Compound & Space group & Theory & Remark & Mixing energy relative to RbSc2F7 and RbGa2F7 in the Cmmm structure [meV/atom] \\
\hline
rubidium scandium gallium fluoride (RbScGaF7) & Amm2 & SevenNet-l3i5 (machine-learned potential) & doubtful: the cell and its end members may not have kept one structure & 9.743 \\